Computed values

C atom occupying a grain-boundary interstice in hcp Ru, asymmetric 86° boundary, (8 9̄ 1 5)/(4 3̄ 1̄ 1̄5), 84 sites prescreened with a machine-learned potential, this one at rank 44 from the most stable, 0.97 solute atoms per square nanometre / DFT-r2SCAN (remark: not checked against measurements) / energy of segregation from the most favorable bulk Ru site (negative for exothermic segregation) -0.68 eV